amorphous InGaZnO4, H atom (of a hydroxyl; nearest O at 0.974 and 2.32 Å; its O has Zn at 2.08 Å (which has 4 O), Ga at 2.13 Å (5 O), In at 2.18 Å (5 O)) at interstitial H (charge +1; as a hydroxyl; nearest metals Zn at 2.5 Å, Ga at 2.5 Å, In at 2.6 Å, In at 3.4 Å and In at 3.4 Å) / LAK on r2SCAN geometries (remark: such values missed their lab check, which had only other elements; a learned potential made the glass) / ²H C_Q 0.276 MHz / quadrupolar asymmetry 0.06
amorphous 4:1:1 indium-gallium-zinc oxide, H atom (neighbours In at 1.85 Å (which has 5 O), In at 1.91 Å (5 O); nearest O at 2.56 and 2.64 Å) at interstitial H (charge -1; as H on metal; nearest metals In at 1.8 Å, In at 1.9 Å, Zn at 3.1 Å, In at 3.3 Å and Ga at 3.3 Å) / LAK on r2SCAN geometries (remark: such values missed their lab check, which had only other elements; a learned potential made the glass; usually not the lowest form at this charge) / ²H C_Q 0.076 MHz / quadrupolar asymmetry 0.05
amorphous Ga2O3, H atom (neighbours Ga at 1.64 Å (which has 4 O), Ga at 1.85 Å (4 O); nearest O at 2.54 and 2.62 Å) at an O vacancy holding one H (charge +1; as H on metal; the missing O was bonded to 3 Ga; nearest metals Ga at 1.8 Å, Ga at 1.8 Å, Ga at 2.6 Å, Ga at 3.1 Å and Ga at 3.4 Å) / HSE06 on r2SCAN geometries (remark: such values missed their lab check, which had only other elements; a learned potential made the glass) / ²H C_Q 0.084 MHz / quadrupolar asymmetry 0.17
a-GaZnO (Ga:Zn = 2:1), H atom (neighbours Ga at 1.61 Å (which has 4 O); nearest O at 2.60 and 2.75 Å) at an O vacancy holding one H (charge +1; as H on metal; the missing O was bonded to 3 Ga; nearest metals Ga at 1.9 Å, Ga at 2.4 Å, Ga at 2.6 Å, Ga at 3.0 Å and Zn at 3.3 Å) / LAK on r2SCAN geometries (remark: such values missed their lab check, which had only other elements; a learned potential made the glass; includes a lasting rearrangement of the glass) / ²H C_Q 0.066 MHz / quadrupolar asymmetry 0.13
amorphous 1:3:2 indium-gallium-zinc oxide, H atom (neighbours In at 1.80 Å (which has 4 O), Zn at 1.98 Å (5 O); nearest O at 2.50 and 2.56 Å) at interstitial H (charge -1; as H on metal; nearest metals In at 1.8 Å, Zn at 2.0 Å, In at 2.8 Å, Ga at 2.9 Å and Zn at 3.2 Å) / HSE06 on r2SCAN geometries (remark: such values missed their lab check, which had only other elements; a learned potential made the glass; usually not the lowest form at this charge) / ²H C_Q 0.045 MHz / quadrupolar asymmetry 0.48
amorphous 3:1:1 indium-gallium-zinc oxide, H atom (of a hydroxyl; nearest O at 0.982 and 1.79 Å; its O has Zn at 2.07 Å (which has 5 O), Zn at 2.24 Å (4 O), In at 2.27 Å (6 O)) at interstitial H (charge -1; as a hydroxyl; nearest metals Zn at 2.3 Å, Zn at 2.4 Å, Ga at 2.5 Å, Ga at 2.6 Å and In at 2.6 Å) / HSE06 on r2SCAN geometries (remark: such values missed their lab check, which had only other elements; a learned potential made the glass; it may ionize in a larger cell; metals trap two of the electrons, and in HSE06 such forms are almost never as stable as charge +1) / ²H C_Q 0.240 MHz / quadrupolar asymmetry 0.05
amorphous In-Ga-Zn oxide (In:Ga:Zn = 1:1:2), H atom (of a hydroxyl; nearest O at 0.995 and 1.64 Å; its O has Zn at 2.06 Å (which has 5 O), Zn at 2.12 Å (5 O), In at 2.20 Å (5 O)) at interstitial H (charge -1; as a hydroxyl; nearest metals In at 2.5 Å, In at 2.6 Å, Zn at 2.6 Å, Zn at 2.8 Å and In at 2.9 Å) / HSE06 on r2SCAN geometries (remark: such values missed their lab check, which had only other elements; a learned potential made the glass; metals trap two of the electrons, and in HSE06 such forms are almost never as stable as charge +1) / ²H C_Q 0.200 MHz / quadrupolar asymmetry 0.06
amorphous 3:2:1 indium-gallium-zinc oxide, H atom (of a hydroxyl; nearest O at 1.008 and 1.65 Å; its O has Ga at 1.89 Å (which has 3 O), In at 2.13 Å (6 O)) at an O vacancy holding two H (charge +2; as one H on metal and a hydroxyl; the missing O was bonded to 2 In, 1 Ga and 1 Zn; nearest metals Ga at 1.9 Å, Zn at 2.4 Å, In at 2.7 Å, In at 3.0 Å and In at 3.7 Å) / r2SCAN (remark: such values missed their lab check, which had only other elements; a learned potential made the glass) / ²H C_Q 0.176 MHz / quadrupolar asymmetry 0.09
a-InZnO (In:Zn = 1:3), H atom (neighbours In at 2.00 Å (which has 5 O), In at 2.09 Å (4 O); nearest O at 2.56 and 2.57 Å) at interstitial H (charge -1; as H on metal; nearest metals In at 2.0 Å, In at 2.1 Å, Zn at 2.4 Å, Zn at 2.6 Å and Zn at 2.7 Å) / r2SCAN (remark: such values missed their lab check, which had only other elements; a learned potential made the glass; usually not the lowest form at this charge) / ²H C_Q 0.041 MHz / quadrupolar asymmetry 0.13
amorphous 2:1:1 indium-gallium-zinc oxide, H atom (neighbours In at 1.75 Å (which has 5 O), In at 1.88 Å (5 O); nearest O at 2.46 and 2.61 Å) at interstitial H (charge -1; as H on metal; nearest metals In at 1.8 Å, In at 1.9 Å, Ga at 2.8 Å, In at 3.4 Å and Ga at 3.5 Å) / HSE06 on r2SCAN geometries (remark: such values missed their lab check, which had only other elements; a learned potential made the glass; usually not the lowest form at this charge) / ²H C_Q 0.080 MHz / quadrupolar asymmetry 0.24
a-InGaO (In:Ga = 1:1), H atom (neighbours In at 1.78 Å (which has 5 O), Ga at 2.05 Å (4 O), In at 2.30 Å (4 O); nearest O at 2.34 and 2.40 Å) at interstitial H (charge -1; as H on metal; nearest metals In at 1.8 Å, Ga at 2.1 Å, In at 2.3 Å, Ga at 3.3 Å and In at 3.4 Å) / LAK on r2SCAN geometries (remark: such values missed their lab check, which had only other elements; a learned potential made the glass; usually not the lowest form at this charge) / ²H C_Q 0.060 MHz / quadrupolar asymmetry 0.36
amorphous 1:2:1 indium-gallium-zinc oxide, H atom (of a hydroxyl; nearest O at 0.966 and 2.67 Å; its O has Zn at 2.03 Å (which has 4 O), Zn at 2.05 Å (4 O), Zn at 2.17 Å (3 O)) at an O vacancy holding two H (charge +2; as one H on metal and a hydroxyl; the missing O was bonded to 1 In, 2 Ga and 1 Zn; nearest metals Zn at 1.8 Å, In at 2.0 Å, Ga at 2.4 Å, Ga at 2.8 Å and Ga at 3.2 Å) / LAK on r2SCAN geometries (remark: such values missed their lab check, which had only other elements; a learned potential made the glass; includes a lasting rearrangement of the glass) / ²H C_Q 0.307 MHz / quadrupolar asymmetry 0.04